Crystal; Symmetry; Case; Theory; Remark; E_f [eV]
LaGe5; Immm; neutral La vacancy, 24-atom cell, Ge-rich; DFT-r2SCAN; -; 2.9
Ca4Ga2Al; R-3m, No. 166; neutral V_Ca defect (7-fold site), 28-site supercell, all Δμ = 0 relative to the elemental phases; PET-OMAD-S (machine-learned potential); -; 1.3
Li2MnTeO6; C2, No. 5; neutral Li_i defect, 30-site supercell, all Δμ = 0 relative to the elemental phases; DFT-HSE06; doubtful: it includes the strain energy of another functional's geometry; -2.3
ordered Ba0.5Sr0.5Mg2; F-43m, No. 216; neutral H_i defect, 24-site supercell, all Δμ = 0 relative to the elemental phases; DFT-PBEsol; -; -0.4
rubidium calcium chloride (RbCaCl3); R3c, No. 161; neutral Rb_i defect, 30-site supercell, all Δμ = 0 relative to the elemental phases; DFT (LDA); doubtful: it includes the strain energy of another functional's geometry; 1.0
MgSb2F8; -; neutral V_F defect (site 3 of 3) in a sheet, 33-site supercell, all Δμ = 0 relative to the elemental phases; SevenNet-0 (machine-learned potential); -; 3.5
LaGaSe2; Pmc21; neutral Ga-on-La antisite, 32-atom cell, from the pure elements; vdW-DF-cx; doubtful: it includes the strain energy of another functional's geometry; 5.0
Zr2NbMoS8; Imm2; neutral S vacancy (site 4 of 4), 24-atom cell, from the pure elements; rMS-RPBEl; doubtful: it includes the strain energy of another functional's geometry; 2.4
Ca3Mg2Au3; P63/mcm; neutral Mg-on-Ca antisite, 32-atom cell, from the pure elements; AM05; doubtful: it includes the strain energy of another functional's geometry; 0.5
TaRhCuGa; F-43m, No. 216; neutral Ga_Cu defect, 32-site supercell, all Δμ = 0 relative to the elemental phases; MACE-MPA-0 (machine-learned potential); -; 0.4
Li4RuH6; R-3c; neutral Li vacancy (6-fold site), 44-atom cell, from the pure elements; DFT-r2SCAN; -; 2.8
BaScV2O8; P-3m1, No. 164; neutral v_O defect (1-fold site), 36-site supercell, all Δμ = 0 relative to the elemental phases; DFT-PBEsol; doubtful; -1.4